First-principles data

Compound, Symmetry, Case, Theory, Result
Ba2AsSe3Br, "Pnma, #62", "La-on-Ba substitution (LaBa), Wyckoff position 4c at (0.16, 0.25, 0.69)", r2SCAN+rVV10 with HSE06 band edges, (+1/-1) charge transition level above the VBM 1.94 eV; (+1/-1) charge transition level below the CBM 0.65 eV
CrF5, "Pbcm, #57", -, r2SCAN+U+rVV10, ΔE_hull 0.0 meV per atom; mass density 3.16 g/cm3
CuC5N2H5I, "P-1, #2", "(121) surface, H termination above I", r2SCAN+rVV10, "shift of the outer H atoms toward the vacuum, relative to the slab midplane 0.15 Å"
Na2BeSiO4, P21/c, "Be vacancy, in the growth that favours it most", r2SCAN with HSE06 band edges, formation energy E_f of the defect with charge +2 for a Fermi level at the top of the valence band 3.30 eV; formation energy E_f of the defect with charge -1 for a Fermi level at the top of the valence band 5.12 eV; formation energy E_f of the defect with charge -2 for a Fermi level at the top of the valence band 8.48 eV